Calculated properties

## InMoNb$_6$ (space group Pm$\bar{3}$)
r2SCAN results
remark: metallic, and in good metals electrons carry most of the heat
electronic thermal conductivity LσT at room temperature (Wiedemann–Franz): 13 W/mK
B/G: 2.73
longitudinal elastic wave velocity (v$_l$): 5.54 km/s
shear wave velocity: 2.75 km/s
Debye sound velocity v$_D$: 3.08 km/s
Debye temperature (Θ$_D$): 350 K
glass limit of κ$_{lat}$: 0.89 W/mK

## Np$_3$NiK$_2$O$_{12}$ (space group C2/m)
r2SCAN results
magnetization: 0.11 T

## AgMgDy (space group P$\bar{6}$2m)
r2SCAN results
stiffness coefficient c$_{11}$: 83.5 GPa
stiffness coefficient c$_{12}$: 45.1 GPa
stiffness coefficient c$_{13}$: 59.6 GPa
stiffness coefficient c$_{33}$: 72.6 GPa
stiffness coefficient c$_{44}$: 35.2 GPa

## Pb2CuCl6 (space group P21/c)
HSE06 results
calculated direct band gap: 2.70 eV
calculated E$_{gap}$ with SO coupling: 2.65 eV

## C$_8$H$_7$Co$_2$O$_6$P (space group Cc)
r2SCAN+rVV10 results
B/G: 1.97
longitudinal elastic wave velocity (v$_l$): 4.35 km/s
shear wave velocity: 2.39 km/s
Debye sound velocity v$_D$: 2.67 km/s
Debye temperature (Θ$_D$): 374 K
glass limit of κ$_{lat}$: 1.1 W/mK

## Ga$_4$Nb$_2$Zr (space group I4/mmm)
r2SCAN results
heat of formation: -0.5 eV atom⁻¹

## Ga$_3$ZnIr$_4$Ca$_2$ (space group P$\bar{4}$m2)
r2SCAN results
Ca 3d PDOS at E$_F$ (states/eV/Ca atom): 0.15
Ir 5d PDOS at E$_F$ (states/eV/Ir atom): 0.45
Zn 3d PDOS at E$_F$ (states/eV/Zn atom): 0.012
Ga 4s PDOS at E$_F$ (states/eV/Ga atom): 0.057
Ga 4p PDOS at E$_F$ (states/eV/Ga atom): 0.28

## CeCs$_2$Se$_2$Cl$_2$ (space group I4/mmm)
r2SCAN+rVV10 results
density of states effective mass for electrons: 44 m_e
effective density of states in the conduction band at room temperature: 7.4e+21 cm^-3
spacing of the two lowest CBs: 0.04 eV
hole effective mass m$_h$*: 0.56 m_e
density of states effective mass of holes: 1.5 m_e
N$_v$ at room temperature: 4.5e+19 cm^-3

## Pt$_3$Zr$_3$Sb$_4$ (space group I$\bar{4}$3d)
r2SCAN results
mean Bader charge on zirconium atoms: 1.75 e
mean Bader charge on platinum atoms: -1.56 e
mean Bader charge on antimony atoms: -0.14 e

## SnMnTi (space group P6$_3$/mmc)
r2SCAN results
magnetization: 0.46 T
spin polarization at the Fermi level: -21 %

## TiP-type HfAs
r2SCAN results
intensity reflection coefficient at 450 nm: 38 %
intensity reflection coefficient at 550 nm: 50 %
intensity reflection coefficient at 633 nm: 53 %
intensity reflection coefficient at 650 nm: 54 %

## LiCs$_2$As (space group Cmcm)
r2SCAN+rVV10 results
mean atomic volume: 36 A^3/atom

## PuSc$_2$Na$_3$Se$_6$ (space group C2/m)
r2SCAN results
mean atomic volume: 24 A^3/atom

## Sn$_2$La$_5$Ge$_2$ (space group Cmce)
r2SCAN results
La 5d PDOS at E$_F$ (states/eV/La atom): 0.45
La 4f PDOS at E$_F$ (states/eV/La atom): 0.035
Sn 5s PDOS at E$_F$ (states/eV/Sn atom): 0.006
Sn 5p PDOS at E$_F$ (states/eV/Sn atom): 0.11
Ge 4s PDOS at E$_F$ (states/eV/Ge atom): 0.012
Ge 4p PDOS at E$_F$ (states/eV/Ge atom): 0.11

## C$_6$H$_{13}$N$_3$O$_2$S (space group P$\bar{1}$)
r2SCAN+rVV10 results
density of states effective mass for electrons: 17 m_e
effective density of states in the conduction band at room temperature: 1.8e+21 cm^-3
spacing of the two lowest CBs: 0.00 eV
hole effective mass m$_h$*: 3.8 m_e
density of states effective mass of holes: 3.3 m_e
N$_v$ at room temperature: 1.5e+20 cm^-3

## HfY$_2$K$_3$S$_6$ (space group C2/m)
r2SCAN results
unscreened Drude plasma energy: 2.13 eV
lowest unscreened intraband plasma energy over electric-field directions: 1.28 eV
lowest bulk plasmon energy: 1.15 eV
transparency window width above the plasmon energy: 2.24 eV
α$_s$ (opaque sample): 78 %
visible light transmission (VLT) through a 10 nm film: 92 %